DFT results

| compound | symmetry | case | method | remark | γ_surf [J m⁻²] |
|---|---|---|---|---|---|
| DyAgSb2 | P4/nmm | (101) surface, 7.9 Å film | DFT-PBEsol | - | 0.9 |
| TiRu3Al2 | P-3m1, #164 | (11-20)-oriented surface, 8.5 Å film | MS0 | doubtful: it includes the strain energy of another functional's geometry | 2.7 |
| CuGa2Te4 | I-42m | (101) surface, 10.3 Å film | DFT-PBEsol | - | 0.4 |
| CaZrIr2Al | I-4m2 | (100) surface, 4.2 Å film | DFT-HSE06 | doubtful: it includes the strain energy of another functional's geometry | 1.4 |
| cesium hexafluoroplatinate(IV) | Fm-3m, #225 | (1 1 0)-oriented surface, 9.5 Å film | DFT-PBEsol | - | 0.1 |
| SrPbSe2 | P4/mmm, #123 | (1 1 0)-oriented surface, 9.2 Å film | DFT-HSE06 | doubtful | 0.2 |
| Sr2Ag2In | P4/mbm, #127 | (1 0 0)-oriented surface, 8.1 Å film | DFT (LDA) | doubtful: it includes the strain energy of another functional's geometry | 0.9 |
| MgLaY | I4mm, #107 | (1 0 0)-oriented surface, 3.7 Å film | DFT-HSE06 | doubtful: it includes the strain energy of another functional's geometry | 0.9 |